With rVV10, we obtain for trigonal TeAsCl (P3m1) a bulk modulus B<sub>0</sub> of 36 GPa. With r2SCAN+rVV10, we obtain for orthorhombic Ni<sub>2</sub>Sc<sub>2</sub>Si (Immm) a cell volume per atom of 15.1 A^3/atom. With rVV10, we obtain for trigonal Pt<sub>3</sub>NbS<sub>8</sub> (P-3m1) a bulk modulus B<sub>0</sub> of 47 GPa. Calculations on tetragonal InAg<sub>6</sub>Sb (I4/mmm) with PBEsol yield a cell volume per atom of 18.5 A^3/atom. Calculations on Cs2NiCl5 (I4mm) with r2SCAN yield a calculated electronic band gap of 0.84 eV. With HSE06, we obtain for a sodium atom occupying a silver lattice site in rhombohedral Ag<sub>2</sub>CaC<sub>2</sub>O<sub>6</sub> (R-3) (sublattice concentration 1/8) a calculated width of the largest electronic gap close to E<sub>F</sub> of 3.467 eV and a calculated energy separation between the highest filled and lowest empty states of 3.467 eV. Calculations on a bismuth atom occupying a cadmium lattice site (site 5 of 6) in rhombohedral Cd<sub>6</sub>MgSe<sub>3</sub>Te<sub>4</sub> (R3m) (sublattice concentration 1/18) with LDA (remark: doubtful) yield a net μ<sub>spin</sub> per cell of 0.334 μB and a largest local magnetic moment (spin contribution) of 0.134 μB. Calculations on orthorhombic NbAgRb<sub>2</sub>S<sub>4</sub>(1 0 0) surface (Fddd) (film thickness 7.3 Å) with r2SCAN yield an average nearest-neighbour interatomic distance of 2.547 Å, a z<sub>max</sub> − z<sub>min</sub> of the slab's atomic positions of 6.912 Å and a shortest interatomic distance of 2.124 Å. With WC, we obtain for tetragonal Zn<sub>2</sub>AuMg<sub>3</sub>(1 1 0) surface (P4/mmm) (film thickness 9.3 Å) (remark: doubtful: the cells may differ in a second way, such as a distortion that only some of them made, so their differences needn't come from the stated change) a work function Φ of 4.01 eV. With OFR2, we obtain for a hafnium atom occupying a tantalum lattice site in tetragonal Ta<sub>2</sub>Ti (I4/mmm) (sublattice concentration 1/18) a N(E) within ~0.4 eV of E<sub>F</sub> of 1.566 states/eV per atom. With PBEsol, we obtain for Cs3KSc2In2O8 (C2/m) an electron effective mass m* of 0.46 m0. With PET-OMat-S (machine-learned potential), we obtain for a scandium atom occupying an yttrium lattice site in tetragonal Sn<sub>9</sub>Y<sub>2</sub>Sr (P4/mmm) (sublattice concentration 1/4) a substitutional energy of 0.68 eV. With PBEsol, we obtain for tetragonal In<sub>2</sub>PtRhBa (P4/nmm) (remark: without LO-TO splitting) a highest Γ-point phonon frequency of 197 cm^-1. Calculations on a bismuth atom occupying an arsenic lattice site in monoclinic Mg<sub>2</sub>Si<sub>2</sub>P<sub>3</sub>As (C2) (sublattice concentration 1/8) with PET-OMAD-S (machine-learned potential) yield a substitutional energy of 1.30 eV. With PBEsol+D3, we obtain for a neutral missing arsenic atom (site 3 of 4) in monoclinic AlGa<sub>6</sub>As<sub>4</sub>Sb<sub>3</sub> (Cm) (42 atoms per supercell, pure elements as reference) (remark: doubtful: it includes the strain energy of another functional's geometry) an E<sub>form</sub> of 3.16 eV. Calculations on a niobium atom occupying a tin lattice site in hexagonal SnCu<sub>3</sub> (P6<sub>3</sub>/mmc) (sublattice concentration 1/6) with PET-OMAD-S (machine-learned potential) yield a substitutional energy of 1.26 eV. Calculations on a (010) film of Ba2InPbP (about 10 Å thick (on the ordered crystal's own axes)) with r2SCAN yield a calculated lowest direct band-gap energy E<sub>dir</sub> of 0.232 eV. Calculations on a tin atom occupying a gallium lattice site in monoclinic GaY<sub>4</sub>TeSe<sub>2</sub> (P2/m) (sublattice concentration 1/4) with SevenNet-0 (machine-learned potential) yield a substitutional energy of -0.36 eV. Calculations on monoclinic Ga<sub>2</sub>InScN<sub>4</sub> (C2/m) with LDA yield a calculated width of the largest electronic gap close to E<sub>F</sub> of 1.465 eV and a calculated energy separation between the highest filled and lowest empty states of 1.465 eV. With r2SCAN, we obtain for Sb substituting for Ge in LaYGeSe (R3m) (1 in 7) an a of 4.288 Å, a lattice parameter c of 21.00 Å, an average nearest-neighbor distance at the 6-coordinate dopant site of 3.091 Å and a ΔV/V (per-atom volumes) of 1.009 %. With PBEsol, we obtain for tetragonal AuCo<sub>2</sub>Zr<sub>2</sub>(1 0 0) surface (P4/mbm) (film thickness 10.3 Å) a N(E) within ~0.2 eV of E<sub>F</sub> of 1.111 states/eV per atom. With SevenNet-l3i5 (machine-learned potential), we obtain for a neutral missing silicon atom in tetragonal HgTl<sub>2</sub>SiSe<sub>4</sub> (I-42m) (32 atoms per supercell, pure elements as reference) an E<sub>form</sub> of 2.92 eV. Calculations on trigonal Sn<sub>2</sub>V<sub>4</sub>Nb<sub>3</sub>(11-20) surface (P-3m1) (film thickness 9.0 Å) with r2SCAN+SOC yield a work function Φ of 4.27 eV. With PBEsol+DMFT, we obtain for Cr5Ir4 (I4/mmm) a calculated electronic band gap of 0.00 eV.